Computed values

AlCo3Mn2 (#65), (010) facet, 11.9 Å thick film; r2SCAN; electron work function: 4.64 eV
CaClInO2 (#12), (100) facet, 16.2 Å thick film; r2SCAN; surface energy σ: 0.84 J m-2
CsF4Mn (#85), nickel at the manganese position (Ni_Mn), substitution level 1/4; HSE06; ΔE_sub: 2.79 eV
BiO8SbY2 (#65), (010) facet, 7.2 Å thick film; r2SCAN; surface energy σ: 0.65 J m-2
Ge2MgP4Zn (#82); PBEsol; heat of formation: -0.24 eV atom⁻¹
CaLa4Te5 (#139), (100) facet, 9.0 Å thick film; PBEsol; electron work function: 2.90 eV
AgAsOS (#4), neutral arsenic-on-sulfur antisite (As_S) (site 1 of 2), 32-atom supercell, elemental reference states; r2SCAN; formation energy E_f: 1.51 eV
AlGa2N4Sc (#65), neutral scandium vacancy (V_Sc), 32-atom supercell, elemental reference states; PBEsol; formation energy E_f: 8.48 eV
CIn2Y6 (#225), silicon at the carbon position (Si_C), substitution level 1/4; r2SCAN+SOC (remark: doubtful: it includes the strain energy of another functional's geometry); ΔE_sub: 1.82 eV
Ag4Al3Cu (#10); PBEsol; density of states N(E) averaged over approximately E_F ± 0.2 eV: 0.247 states/eV per atom
Fe5WSi4 (P4/mmm); HSE06; density of states N(E) averaged over approximately E_F ± 0.2 eV: 0.195 states/eV per atom
Fe4Pd3Pt2 (#12), (100) facet, 12.0 Å thick film; HSE06 (remark: doubtful: it includes the strain energy of another functional's geometry); surface energy σ: 1.82 J m-2